According to r2SCAN+rVV10, K2ThSnS4 (No. 10) has an average Bader charge of K of 0.81 e, an average Bader charge of Th of 2.34 e, an average Bader charge of Sn of 1.08 e and an average Bader charge of S of -1.26 e.